Computed values

otherwise H-covered (0001̄) surface of 4H-SiC, reaction SiF4(g) → SiF3* + F* (dissociative adsorption) at two neighbouring top atoms (bare C and bare C), 0.98 nm² simulation cell
functional: rev-vdW-DF2//r2SCAN+rVV10
remark: not checked against measurements
adsorption energy prior to reaction, negative for binding: -0.27 eV
reaction energy ΔE, separated reactants → product: -2.03 eV

amorphous Ga-Zn-O with Ga:Zn = 1:1, Ga atom (with a share of the trapped electrons; neighbours O at 1.94, 1.94 and 1.96 Å; nearest metal Zn at 2.41 Å; 3.87 Å from the defect) at interstitial H (charge -1; as a hydroxyl; nearest metals Zn at 2.4 Å, Ga at 2.5 Å, Ga at 2.6 Å, Zn at 2.6 Å and Ga at 2.9 Å)
functional: LAK ΔSCF on r2SCAN geometries
remark: not checked against measurements; a learned potential made the glass; metals trap two of the electrons; without the cell's charged background, about 0.2 eV higher per unit of positive charge
Ga 2p core-level binding energy shift relative to the Ga average in the defect-free film: -0.32 eV

zinc-blende CdTe [F4̄3m, #216], In–Cl defect pair (InCd–ClTe), charge state 0, C_3v symmetry
functional: PBEsol at r2SCAN's lattice
mean bond length d_Cl–Cd from the defect Cl to its 3 nearest Cd atoms (64-atom host supercell, 1×1×1 k-mesh): 2.769 Å

atomic N adsorbed on Al/Co-terminated CoAl(110) precovered with 4.4 N per nm², 0.91 nm² cell
functional: rev-vdW-DF2
remark: the program warned about an electronic state; the layer rearranges into a higher form than its reference, and a lower one may exist
net atoms-in-molecules (AIM) charge of the adsorbate: -1.72 e
change in work function due to adsorption: 0.14 eV
maximum harmonic vibrational wavenumber of the adsorbate: 646 1/cm

the reaction SiH3Cl* → SiH3* + Cl* on Si-terminated NbSi2(10-12) precovered with 6.5 Br per nm², 1.53 nm² cell
functional: RPBE//rev-vdW-DF2
remark: the surface itself rearranges; only an estimate, as no saddle converged; it binds differently on the clean surface
TS energy shift, covered minus clean surface, gas-referenced: 1.82 eV

monoclinic Ga₂O₃, vacancy–Be defect pair (VO–BeGa), charge 0, spin 1/2, on the Ga site with 4 O at a mean 1.84 Å and the O site with 3 Ga at a mean 1.91 Å, about Cs symmetry, nucleus: Ga with 4 O at 1.83 to 1.86 Å, 3.31 Å from the atom with the most spin, mean of 2 alike
functional: PBEsol on HSE06 geometries
remark: this charge is never the stable one
⁶⁹Ga quadrupolar coupling constant CQ: 15.8 MHz
net spin within the atom's Voronoi cell: 0.008 electrons

an O vacancy near the interface of HfO2 on Ge(001), 0.2 Å into the amorphous HfO2 from interface 2, the lower (001) face of Ge against HfO2, at a site bonded to 2 Ge + 1 Hf
functional: DFT-HSE06
remark: one site in one model
total spin moment in charge state -1: 1 Bohr magnetons
minimum germanium–germanium separation across the vacancy in the -1 charge state: 2.72 Å
maximum on-site spin moment from Hirshfeld partitioning, on Ge, charge state -1: 0.23 Bohr magnetons

otherwise clean Si(001)-2×1, strained by −1.5% in its plane, reaction SiH3* → SiH2* + H* (decomposition of an adsorbed fragment; the group's H moves to a surface Si atom that is three or more bonds from its site, and its Si atom bonds to a surface Si atom that is two bonds from its site) at the two atoms of one dimer (Si-SiH3 and Si-H), 2.29 nm² cell
functional: r2SCAN+rVV10
remark: not checked against measurements; a bare dimer is flat rather than buckled in some state
reaction energy (ΔE_rxn): -0.68 eV
ΔEr (product at best site found): -0.94 eV